beta-GaSe (space group P63/mmc), C substituting for Ga, 1 in 16
functional: PBE+D3(BJ)
remark: doubtful
energy of substitution: 4.74 eV

InAlAsSb (space group #156), Ge substitutional on In, 1 of 9 replaced
functional: SevenNet-l3i5 (machine-learned potential)
energy of substitution: 0.81 eV

Mo2S2SeTe (space group #156), Cl substitutional on Te, 1 of 4 replaced
functional: SevenNet-l3i5 (machine-learned potential)
remark: doubtful: it includes the strain energy of another functional's geometry
energy of substitution: -1.04 eV

cubic Laves phase HfW2, Zr substitutional on Hf, 1 of 8 replaced
functional: r2SCAN meta-GGA
energy of substitution: 0.08 eV

Cu3SSe2 (space group #63), P substitutional on Se, 1 of 12 replaced
functional: r2SCAN meta-GGA
remark: doubtful: it includes the strain energy of another functional's geometry
energy of substitution: 0.37 eV

HfSnS2Se2 (space group P3m1), In substituting for Sn, 1 in 4
functional: rev-vdW-DF2
energy of substitution: 0.28 eV

Si6C5Ge (space group #8), As substitutional on C (site 3 of 5), 1 of 15 replaced
functional: PBE+D3
remark: doubtful: it includes the strain energy of another functional's geometry
energy of substitution: 1.48 eV

TiSnF8 (space group Cmmm), Pb substituting for Ti, 1 in 4
functional: DFT-LDA
remark: doubtful: it includes the strain energy of another functional's geometry
energy of substitution: 8.16 eV

Sn3GeO8 (space group #65), Al substitutional on Sn (site 2 of 2), 1 of 6 replaced
functional: MACE-MPA-0 (machine-learned potential)
energy of substitution: -2.06 eV

Ti4SSe7 (space group #6), As substitutional on Se (site 7 of 7), 1 of 28 replaced
functional: PET-OMat-S (machine-learned potential)
remark: doubtful: it includes the strain energy of another functional's geometry
energy of substitution: 0.91 eV

SnSb2Se2Te2 (space group R3m), In substituting for Sn, 1 in 4
functional: vdW-DF-C09
remark: doubtful: it includes the strain energy of another functional's geometry
energy of substitution: 0.09 eV

InGa3Al2N6 (space group P-4m2), Cd substituting for In, 1 in 4
functional: PET-OMat-S (machine-learned potential)
energy of substitution: 1.53 eV

Ba2ScTaO6 (space group #38), Cl substitutional on O (next to 2 Ta), 1 of 18 replaced
functional: WC
remark: doubtful: it includes the strain energy of another functional's geometry
energy of substitution: 3.31 eV

Cd4S3Te (space group #156), As substitutional on S (site 2 of 3), 1 of 12 replaced
functional: PET-OMat-S (machine-learned potential)
energy of substitution: 1.59 eV

PtPdSi (space group #119), Ag substitutional on Pt, 1 of 8 replaced
functional: MACE-MPA-0 (machine-learned potential)
remark: doubtful
energy of substitution: 1.79 eV

G-phase MnAl12, Ni substitutional on Al, 1 of 24 replaced
functional: GGA-PBEsol
energy of substitution: -0.31 eV

chalcopyrite CuGaSe2 (space group I-42d), Cd substituting for Ga, 1 in 8
functional: GGA-PBE
remark: doubtful: it includes the strain energy of another functional's geometry
energy of substitution: 0.61 eV

Ge2Si3 (space group #12), Sb substitutional on Ge (next to 3 Ge and 1 Si), 1 of 12 replaced
functional: rev-vdW-DF2
remark: doubtful: it includes the strain energy of another functional's geometry
energy of substitution: 1.20 eV

Zn6S4TeSe (space group #146), Al substitutional on Zn (next to 3 S and 1 Te), 1 of 12 replaced
functional: GGA-PBEsol
energy of substitution: 1.01 eV

MoCrC2 (space group #194), vanadium substitutional on Mo, 1 of 8 replaced
functional: SevenNet-l3i5 (machine-learned potential)
energy of substitution: -1.30 eV

Ca2SnPCl3 (space group #123), Se substitutional on P, 1 of 4 replaced
functional: PET-OMat-S (machine-learned potential)
energy of substitution: -0.76 eV

W2MoVS8 (space group #25), Re substitutional on W (site 1 of 2), 1 of 4 replaced
functional: DFT-LDA
energy of substitution: 0.97 eV

SnGe7Si2 (space group #8), As substitutional on Ge (site 4 of 7), 1 of 21 replaced
functional: PET-MAD-S 1.6 (machine-learned potential)
energy of substitution: 0.43 eV

ZrTi3O8 (space group Pm), V substituting for Ti (site 1 of 3), 1 in 6
functional: GGA-PBEsol
energy of substitution: 2.39 eV